DFT results

RuV7 (Im-3m, #229) by DFT (r2SCAN) → mean Bader charge (V) 0.27 e, mean Bader charge (Ru) -1.88 e
NiSc7I12 (R-3) by r2SCAN+rVV10 → mean electron mass 1.60 m_e